Crystal; Symmetry; System; Functional; Remark; Defect formation enthalpy ΔHf [eV]
B3 N6 Na1 Sr4; Im-3m, no. 229; neutral B on the N site (B_N), 28-atom supercell, elemental reference states; PBEsol; -; 5.55
Ba2 N2 Ru1; I4/mmm, no. 139; neutral Ru self-interstitial (Ru_i), 25-atom supercell, elemental reference states; SCAN+rVV10; doubtful: it includes the strain energy of another functional's geometry; 2.80